Y3Cu3Sb4 [I-43d] / r2SCAN+SOC / VB spin splitting 0.00 meV / conduction-band spin splitting 0.00 meV
CuAlP2S6 [R3] / r2SCAN+SOC / VB spin splitting 22 meV / conduction-band spin splitting 0.00 meV
Cs2NaGaCl6 [P-3m1] / r2SCAN+SOC / VB spin splitting 0.00 meV / VB spin-splitting coefficient α 0.00 eV Å / conduction-band spin splitting 0.00 meV / conduction-band spin-splitting coefficient α 0.00 eV Å
pyrochlore Lu2Ti2O7 [Fd-3m] / r2SCAN+SOC / VB spin splitting 0.00 meV / VB spin-splitting coefficient α 0.00 eV Å / conduction-band spin splitting 0.00 meV / conduction-band spin-splitting coefficient α 0.00 eV Å
CsH3As4O12 [P1] / r2SCAN+SOC / VB spin splitting 0.00 meV / conduction-band spin splitting 0.00 meV
C6H8N2O3 [P-1] / r2SCAN+SOC / VB spin splitting 0.00 meV / VB spin-splitting coefficient α 0.00 eV Å / conduction-band spin splitting 0.00 meV / conduction-band spin-splitting coefficient α 0.00 eV Å
NaLaIn2Br6 [R3] / r2SCAN+SOC / VB spin splitting 6 meV / conduction-band spin splitting 22 meV
MoSeBr [F-43m] / r2SCAN+SOC / VB spin splitting 110 meV / conduction-band spin splitting 0.00 meV
Rb3Tl2I5 [C2/m] / r2SCAN+SOC / VB spin splitting 0.00 meV / VB spin-splitting coefficient α 0.00 eV Å / conduction-band spin splitting 0.00 meV / conduction-band spin-splitting coefficient α 0.00 eV Å
ScHS [P-6m2] / r2SCAN+SOC / VB spin splitting 0.00 meV / conduction-band spin splitting 0.00 meV
Tl2Se2O5 [P1] / r2SCAN+SOC / VB spin splitting 21 meV / conduction-band spin splitting 100 meV
K2Se2 [P-62m] / r2SCAN+SOC / VB spin splitting 0.00 meV / conduction-band spin splitting 0.00 meV
RbMg4Bi2As [P4/mmm] / r2SCAN+SOC / VB spin splitting 0.00 meV / VB spin-splitting coefficient α 0.00 eV Å / conduction-band spin splitting 0.00 meV / conduction-band spin-splitting coefficient α 0.00 eV Å
LaOSe [Cmce] / r2SCAN+SOC / VB spin splitting 0.00 meV / VB spin-splitting coefficient α 0.00 eV Å / conduction-band spin splitting 0.00 meV / conduction-band spin-splitting coefficient α 0.00 eV Å
ordered BaZr0.5Ti0.5O3 [Fm-3m] / r2SCAN+SOC / VB spin splitting 0.00 meV / VB spin-splitting coefficient α 0.00 eV Å / CB split-off energy 0.039 eV / conduction-band spin splitting 0.00 meV / conduction-band spin-splitting coefficient α 0.00 eV Å
Bi24O33(AsO4)2 [P222] / r2SCAN+SOC / VB spin splitting 0.00 meV / conduction-band spin splitting 100 meV / conduction-band spin-splitting coefficient α 0.55 eV Å
ordered Cs0.5Rb0.5SrBi [P4mm] / r2SCAN+SOC / VB spin splitting 0.00 meV / conduction-band spin splitting 0.00 meV / conduction-band spin-splitting coefficient α 0.21 eV Å
BaSe3 [Cmcm] / r2SCAN+SOC / VB spin splitting 0.00 meV / VB spin-splitting coefficient α 0.00 eV Å / conduction-band spin splitting 0.00 meV / conduction-band spin-splitting coefficient α 0.00 eV Å
BaWO2F4 [P2/c] / r2SCAN+SOC / VB spin splitting 0.00 meV / VB spin-splitting coefficient α 0.00 eV Å / conduction-band spin splitting 0.00 meV / conduction-band spin-splitting coefficient α 0.00 eV Å
HfZr2Au4Sn4 [I-42m] / r2SCAN+SOC / VB spin splitting 5 meV / VB spin-splitting coefficient α 0.28 eV Å / conduction-band spin splitting 24 meV / conduction-band spin-splitting coefficient α 0.28 eV Å
SrMg2V2O8 [I41cd] / r2SCAN+SOC / VB spin splitting 0.00 meV / conduction-band spin splitting 0.00 meV
AgInTeS4 [Imma] / r2SCAN+SOC / VB spin splitting 0.00 meV / VB spin-splitting coefficient α 0.00 eV Å / conduction-band spin splitting 0.00 meV / conduction-band spin-splitting coefficient α 0.00 eV Å
SrSnO3 [R-3c] / r2SCAN+SOC / VB spin splitting 0.00 meV / VB spin-splitting coefficient α 0.00 eV Å / conduction-band spin splitting 0.00 meV / conduction-band spin-splitting coefficient α 0.00 eV Å
Cs2PdBr3Cl [Amm2] / r2SCAN+SOC / VB spin splitting 0.00 meV / conduction-band spin splitting 0.00 meV